First-principles data

r²SCAN+rVV10 gives a Ga atom (bonded to 3 C, and to O of the surface) of intact adsorbed GaMe3 on Si3N4(0001) (β phase, OH: 6.0 nm⁻², NH: 6.0 nm⁻²) (coverage 0.67 × 10¹⁴ cm⁻²) (remark: the surface is metastable, as it has a lower form) a minimum bond distance r_min(Ga–C) of 1.97 Å, a max. Ga-C bond distance of 1.98 Å, a Ga(adsorbate)-O(surface) bond distance of 2.20 Å and a height relative to the topmost heavy atom of the surface before adsorption of 2.1 Å.
DFT (PBEsol) gives randomly placed Hf atoms on Al sites in cubic nickel monoaluminide (NiAl) (Pm-3m, cubic) (Al-site fraction 24%, overall site fraction 11.8/100) (remark: not fully relaxed) a Fermi-level DOS per atom of 0.47 states/(eV atom).
PBE0-D3(BJ)/SMD//B3LYP-D4 predicts that the breaking of the Si-O bond of Si(NH2)(OH)2-OSiH3 by HF together with HCl in water (silicon oxynitride cluster model) (extra explicit H2O: 3, etchant: 1 mol/L, preassociated, mechanism: associative) (remark: this method missed its lab check) has a free energy of the pre-reaction complex with respect to the isolated reactants at 25 °C of -31.2 kJ mol⁻¹, a ΔG‡(TS1) vs. separated reactants (Si–F formation, 25 °C) of -9.7 kJ mol⁻¹, a free-energy difference at 25 °C (first intermediate, an adduct, minus separated reactants) of -48.6 kJ mol⁻¹, a Gibbs free energy of the second transition state (H transfer) relative to the separated reactants at 25 °C of -22.3 kJ mol⁻¹, a Gibbs free energy of the second intermediate (adduct) relative to the separated reactants at 25 °C of -21.5 kJ mol⁻¹ and a relative Gibbs energy of TS3 (Si-O scission, 25 °C, separated reactants = 0) of -4.8 kJ mol⁻¹.
r²SCAN+rVV10 predicts that the reaction Si-CH3 + HBr → Si-Br + CH4 of one molecule with one Si-CH3 bond in organosilicate glass (SiCOH) with one methyl group to three Si (modelled as Si30C10O55H30) (at one 1.83 Å bond picked as typical, with the attacked Si bonded to 3 O and 1 C, and the leaving C to 3 H and 1 Si at angles of 109°, 111° and 112° to the bond) (remark: this method missed its lab check on reaction energies; the glass is a bond-switching model) has a Gibbs free energy of reaction at 25 °C with the byproduct released to the gas phase and each gas at 1 bar of -0.81 eV, a Gibbs free energy of reaction at 400 °C with the byproduct released to the gas phase and each gas at 1 bar of -0.78 eV and a Gibbs free energy of reaction at 900 °C with the byproduct released to the gas phase and each gas at 1 bar of -0.70 eV.